Computed values

GeSiP2 (Cm), sheet, 2 layers; PBE+D3(BJ); ionization potential: 5.05 eV
HfSSe (P3m1), sheet, 2 layers; DFT-HSE06 (remark: doubtful); ionization potential: 6.18 eV
(11-20)-oriented Sn2GeSeTe2 surface (P3m1, #156), 8.5 Å thick layer; DFT-r2SCAN; ionization potential: 4.92 eV
(001)-oriented lithium aluminate surface (P41212, #92), 6.3 Å thick layer; DFT-PBE; ionization potential: 6.32 eV
(110)-oriented zinc-blende Si0.5Ge0.5 surface, film thickness: 13.7 Å, termination: H; DFT (LDA); ionization potential: 4.55 eV
BiSbSeTe2 (R3m, #160), isolated sheet, N = 2 layers; PBE+D3(BJ) (remark: doubtful); ionization potential: 4.87 eV
antimony trisulfide (Pnma, #62), isolated sheet, 1-layer; r2SCAN+D3(BJ); ionization potential: 5.54 eV
(11-20)-oriented BiAl3AsSb surface (P3m1, #156), 8.6 Å thick layer; DFT-PBEsol; ionization potential: 4.79 eV
(100)-oriented polar orthorhombic zirconia surface, 7.9 Å thick layer; DFT-PBEsol; ionization potential: 7.34 eV
(010)-oriented ordered AlP0.2As0.6Sb0.2 surface (Imm2, #44), 4.1 Å thick layer; HSEsol; ionization potential: 5.57 eV
(11-20)-oriented ordered In0.5Ga0.5P0.5As0.5 surface (R3m, #160), 4.1 Å thick layer; DFT-PBE; ionization potential: 5.35 eV
(10-10)-oriented wurtzite silicon carbide surface, film thickness: 8.0 Å, termination: H; rev-vdW-DF2; ionization potential: 5.17 eV
gallium vanadium sulfide GaVS4 (Cmcm, #63), (110) face, 5.6 Å thick layer; DFT-PBE; ionization potential: 4.63 eV
(001)-oriented wolframite indium niobate surface, 7.8 Å thick layer; DFT-PBE; ionization potential: 6.55 eV
NaKCl2 (R-3m), (11-20) surface, 6.4 Å film; revPBE; ionization potential: 5.63 eV
(100)-oriented ordered Ge0.25Si0.75 surface (C2, #5), film thickness: 10.1 Å, termination: H; DFT-PBE; ionization potential: 4.24 eV